{"compound": "CdInAlS₄", "system": "two-dimensional structure", "method": "PBE+D3(BJ)", "harmonic average of the effective mass of holes over crystal directions [m_0]": 0.724}
{"compound": "YBi₂O₄Cl", "space_group": "P4/mmm, no. 123", "system": "+1.5% [001] uniaxial strain", "method": "DFT (PBE)", "remark": "doubtful", "harmonic average of the effective mass of holes over crystal directions [m_0]": 1.043}
{"compound": "Cd₆SSe₂Te₃", "space_group": "Cm, no. 8", "method": "GLLB-SC", "harmonic average of the effective mass of holes over crystal directions [m_0]": 0.239}
{"compound": "HfZrO4", "space_group": "P21/m", "system": "+2.25% shear strain between [001] and [010]", "method": "DFT (PBE)", "remark": "doubtful", "harmonic average of the effective mass of holes over crystal directions [m_0]": 1.601}